According to DFT-r2SCAN, δ-CuTi (uniaxially strained by +3.6% along [100]) has a lowest optical phonon at the zone centre (negative if imaginary) of 203.5 cm⁻¹. According to DFT-r2SCAN, ψ-In2Au3 ((0001)-plane biaxial strain: +2%) has a volume of 21.7 Å³ per atom. At the DFT-PBEsol level, trigonal Co2Rh in P-3m1 shows a magnetic moment of 1.31 μB per atom. According to HSE06@PBE, La4ZrSi2O12 in R-3 has a theoretical band gap of 6.24 eV.